We ran DFT-r2SCAN on monoclinic Eu2HoO6Ta (space group P21/c) and found that its ρ is 8.98 g/cm³ and its E_compound − E_competing phases is -16 meV atom⁻¹.
We ran DFT-r2SCAN on tetragonal SbZr3 (space group P42/n) and found that its ρ is 7.08 g/cm³, its E_compound − E_competing phases is 13 meV atom⁻¹, its cohesive energy Ec is 5.47 eV/atom and its N(EF) is 0.65 per eV per atom.
We ran DFT-r2SCAN on trigonal Ge2Nd6PbS14 (space group P3) and found that its ρ is 5.13 g/cm³ and its E_compound − E_competing phases is 21 meV atom⁻¹.
When orthorhombic Rh2Te7Ti (space group Pmmn) is calculated with r2SCAN+D4, the ρ is 7.21 g/cm³ and the N(EF) is 0.362 per eV per atom.
We ran DFT-r2SCAN on orthorhombic potassium sodium niobate (space group Amm2) and found that its ρ is 4.49 g/cm³, its E_compound − E_competing phases is 12 meV atom⁻¹ and its cohesive energy Ec is 5.93 eV/atom. Experimentally, Na0.5K0.5NbO3 (alloy, Amm2) has a density of 4.46 g/cm³ (ceramic, hot pressed, 98.9% dense).
We ran r2SCAN+rVV10 on rhombohedral Ca3Cd2O5 (space group R-3m) and found that its ρ is 5.32 g/cm³, its E_compound − E_competing phases is 2 meV atom⁻¹ and its cohesive energy Ec is 4.86 eV/atom.
When hexagonal B4Hf3Pb2 (space group P-6m2) is calculated with DFT-r2SCAN, the ρ is 11.89 g/cm³, the cohesive energy Ec is 6.18 eV/atom and the N(EF) is 0.387 per eV per atom.
We ran r2SCAN+rVV10 on monoclinic sodium bismuth sulfide (space group C2/c) and found that its ρ is 5.25 g/cm³, its E_compound − E_competing phases is 20 meV atom⁻¹ and its cohesive energy Ec is 3.33 eV/atom.